- amorphous In-Ga-Zn-O (In:Ga:Zn = 4:1:1), O atom (bonded to 2 In, 1 Ga and 1 Zn; 3.95 Å from the defect) at interstitial H (charge +1; as a hydroxyl; nearest metals In at 2.6 Å, In at 2.7 Å, In at 2.7 Å, In at 3.0 Å and In at 3.1 Å): r²SCAN (remark: not checked against measurements; a learned potential made the glass; without the cell's charged background, about 0.2 eV higher per unit of positive charge; with the core hole its sign may differ) O 1s XPS binding energy shift (initial-state approximation) referenced to the mean of all O sites in the defect-free film 0.14 eV, initial-state O 1s core-level shift (CLS) from the same atom's binding energy in the pristine structure 0.18 eV